Computed values

Formula; Case; Theory; Remark; Result
a-SiO2 slab with 4.1 surface OH per nm²; "reaction O-[C6H15Si]* + MoCl5 → O-MoCl4* + [C6H15Si]Cl at a full inhibitor layer of butyl(dimethylamino)dimethylsilane (bound by SiMe2(nBu)(NMe2) + H* → SiC6H15* + C2H7N; 2.1 per nm²), 1.45 nm² cell"; rev-vdW-DF2//r²SCAN+rVV10; "not checked against measurements; one patch of a glass that a learned potential made; the separated products may be too high; the slab has a lower form"; reaction energy from the separated reactants to the separated products 0.40 eV
amorphous Si3N4 with 4.3 F and 4.3 NH per nm²; "etch step (*N)2SiF2 + COF2(g) → (*N)SiF3 + *N(COF) (COF2 breaking the Si-N back bond; once the site has reacted with 1 HF), at the Si that starts bonded to F at 1.58, F at 1.58, N at 1.72 and N at 1.74 Å, whose 1.72 Å bond breaks, 1.16 nm² cell"; HSE06-D3(BJ)//r²SCAN+rVV10; "not checked against measurements; its edge-sharing tetrahedra may be unusually reactive; one patch of a glass that a learned potential made; one site of one small amorphous model; the surface is metastable, as it has a lower form"; ΔE (separated reactants → product) -1.10 eV
H-transfer step from adsorbed CH3C(CH3)NH2 to the Rh(111) surface, CH3C(CH3)NH2* → CH3C(CH2)NH2* + H*; -; optB88-vdW//rev-vdW-DF2; not checked against measurements; ΔE of reaction with adsorbates at infinite separation -0.12 eV
CH3N(CH2)CH2C(CH2)O* → CH2C(CH2)O* + CH3NCH2* on Cu(111); -; r²SCAN+rVV10//rev-vdW-DF2; not checked against measurements; ΔE of reaction with adsorbates at infinite separation 0.05 eV
AlN(0001)-(2×2):H with N adatoms; "reaction SiH4(g) + H* → SiH3* + H2(g) (exchange with a surface group; the molecule's H atom bonds to the surface group's H atom, and the rest of the molecule stays on the surface) at a surface N adatom, 1.00 nm² cell"; ωB97M-V//r²SCAN+rVV10; "not checked against measurements; the product isn't quite the equation's"; reaction energy excluding product desorption (separated reactants to adsorbed products) 2.31 eV
amorphous InGaZnO4 with 6.9 OH per nm²; reaction O-H* + SiMe3(NMe2) → O-SiMe3* + HNMe2 (SiMe3(NMe2) = (dimethylamino)trimethylsilane), 1.16 nm² cell; optB88-vdW//r²SCAN+rVV10; "not checked against measurements; one patch of a glass that a learned potential made; the slab has a lower form"; "reaction energy from the separated reactants to the adsorbed products -1.59 eV; reaction energy from the separated reactants to the separated products -0.96 eV; desorption energy E_des of the gas-phase product 0.63 eV"
the reaction AlH(N(CH3)2)* → AlH* + N(CH3)2* on Al-terminated Al3Ta(110); -; RPBE//rev-vdW-DF2; this method puts whole depositions too far uphill; ΔE of reaction with adsorbates at infinite separation 0.47 eV
reaction Co(acac)3* → Co(CH3C(O)CHC(CH2)O)(acac)2* + H* on Si-terminated CoSi2(111); acac: acetylacetonate; r²SCAN+rVV10//rev-vdW-DF2; this method puts whole depositions too far uphill; ΔE of reaction with adsorbates at infinite separation -1.04 eV
dissociation of Al(acac)* into Al* and acac* on Ru(10-11); acac: acetylacetonate; optB88-vdW//rev-vdW-DF2; this method puts whole depositions too far uphill; ΔE of reaction with adsorbates at infinite separation 0.31 eV
CCHC_ads → CHC_ads + C_ads on TiSi2(131) (C54 structure, Si/Ti termination, a < b < c); -; optB88-vdW//rev-vdW-DF2; "not checked against measurements; the surface itself rearranges"; ΔE of reaction with adsorbates at infinite separation 0.59 eV
the reaction SiH3F* → SiH3* + F* on Si-terminated hexagonal MoSi2(10-11); -; optB88-vdW//rev-vdW-DF2; not checked against measurements; ΔE of reaction with adsorbates at infinite separation -0.55 eV
H loss from cyclo[CCHCHCHCH]* to the surface, giving cyclo[CCCHCHCH]* + H*, on Al/Co-terminated CoAl(110); -; r²SCAN+rVV10//rev-vdW-DF2; "not checked against measurements; the slab's lower magnetic state isn't used"; ΔE of reaction with adsorbates at infinite separation -0.65 eV
the reaction NH2NH* → NH2N* + H* on Mo(111); -; RPBE//rev-vdW-DF2; not checked against measurements; ΔE of reaction with adsorbates at infinite separation -0.13 eV
the reaction NCCN* → CCN* + N* on Ir(111); -; r²SCAN+rVV10//rev-vdW-DF2; not checked against measurements; ΔE of reaction with adsorbates at infinite separation -1.22 eV
IrF2(ads) → IrF(ads) + F(ads) on IrAl(110) with mixed Al/Ir termination; -; r²SCAN+rVV10//rev-vdW-DF2; this method puts whole depositions too far uphill; ΔE of reaction with adsorbates at infinite separation -0.38 eV
bare Co(0001); reaction Zr(NMe2)4 → Zr(NMe2)3* + NMe2* (Zr(NMe2)4 = tetrakis(dimethylamido)zirconium), 0.84 nm² cell; r²SCAN+rVV10; not checked against measurements; reaction energy from the separated reactants to the adsorbed products -2.63 eV
amorphous SiOₓ with x = 1.5 (modelled as Si44O66); reaction Si-O + H2O → Si-OH + H-O of one molecule with one Si-O bond, at one 1.64 Å bond picked for a low transition state, with the attacked Si bonded to 3 O and 1 Si, and the leaving O to 2 Si at an angle of 141° to the bond; r²SCAN on r²SCAN+rVV10 geometries; "the same calculation in r2SCAN+rVV10 missed its lab check on reaction energies; the glass is a bond-switching model"; energy of the product minus that of the free molecule plus the empty glass 0.05 eV
otherwise uncovered silicon (001) surface with 2×1 periodicity; reaction H* + H* → H2(g) (recombinative desorption) at neighbouring atoms of two dimers in one row (Si-H and Si-H), 2.36 nm² cell; HSE06-D3(BJ)//r²SCAN+rVV10; "not checked against measurements; a bare dimer is flat rather than buckled in some state; the reference surface relaxed to a lower form"; "reaction energy including product desorption 1.86 eV; energy change of reaction up to the adsorbed products 2.10 eV"
monoclinic ZrO2(001) with a bridging hydroxyl coverage of 7.5 OH/nm²; "reaction O-H* + O-Hf(NEtMe)3* → (O)2Hf(NEtMe)2* + HNEtMe (later ligand exchange; following O-H* + Hf(NEtMe)4 → O-Hf(NEtMe)3* + HNEtMe; the grafted Hf is bonded to two O and one OH of the surface), 1.07 nm² cell"; HSE06-D3(BJ)//r²SCAN+rVV10; not checked against measurements; "reaction energy including product desorption 0.39 eV; reaction energy to the separated products at the best site found 0.31 eV; energy change of reaction up to the adsorbed products -0.93 eV; desorption energy E_des (gaseous product) 1.32 eV"
the reaction RuF* → Ru* + F* on Al-terminated RuAl(100); -; r²SCAN+rVV10//rev-vdW-DF2; this method puts whole depositions too far uphill; ΔE of reaction with adsorbates at infinite separation -0.74 eV
W native oxide, modeled as a-WO3 with 4.1 OH/nm²; reaction O-H* + MoF6 → O-MoF5* + HF, 1.46 nm² cell; HSE06-D3(BJ)//r²SCAN+rVV10; "not checked against measurements; one patch of a glass that a learned potential made"; reaction energy from the separated reactants to the separated products -0.57 eV
fluorinated alpha-Al2O3(0001), 15.3 F/nm²; ligand transfer F* + AlCl(CH3)2 → Cl* + AlF(CH3)2, which hands Cl to a top Al atom (originally bonded to 3 O and 3 F), 1.37 nm² cell; rev-vdW-DF2//r²SCAN+rVV10; "not checked against measurements; a surface atom is also pulled from its site; the product has a lower form"; "reaction energy from the separated reactants to the separated products 2.26 eV; desorption energy of the product molecule 1.64 eV"
phosphosilicate glass with one P to eight Si (modelled as Si32P4O74); reaction P-O + HF → P-F + H-O of one molecule with one P-O bond, at one 1.55 Å bond picked as typical, with the attacked P bonded to 4 O, and the leaving O to 1 P and 1 Si at an angle of 147° to the bond; rev-vdW-DF2 on r²SCAN+rVV10 geometries; "the same calculation in r2SCAN+rVV10 missed its lab check on reaction energies; the glass is a bond-switching model"; energy of the product minus that of the free molecule plus the empty glass 0.02 eV
the reaction Ta(NH)I* → TaNI* + H* on N-terminated ε-TaN(10-11); -; RPBE//rev-vdW-DF2; this method puts whole depositions too far uphill; ΔE of reaction with adsorbates at infinite separation -0.49 eV